Computed values

When a C atom (in COS; bonded to O and S, and to Si of the surface) of reacted COS (inserted into a surface Si-Si bond) on Si(100)-(2×1), with one H on each dimer atom (coverage 0.85 per nm²) is calculated with r2SCAN+rVV10 (remark: other products may be lower), the bond length C-O is 1.20 Å, the bond length C-S is 1.82 Å, the bond length C-Si (to the surface) is 1.94 Å and the height above the adsorbate-free surface's top heavy atom is 1.7 Å. We ran r2SCAN+rVV10 on a C atom (bonded to O and Ru, and to 3 Mo of the surface) of intact adsorbed tricarbonyl(2,3-dimethylbutadiene)ruthenium on O(2×1)/Mo(110) with threefold-hollow adsorption at θ_O = 0.5 (0.89 nm⁻² coverage) (remark: at best metastable, as a reacted form is lower) and found that its bond length C-O is 1.33 Å, its bond length C-Ru is 2.00 Å, its shortest bond length C-Mo (to the surface) is 2.17 Å, its longest bond length C-Mo (to the surface) is 2.31 Å and its height above the adsorbate-free surface's top heavy atom is 0.4 Å.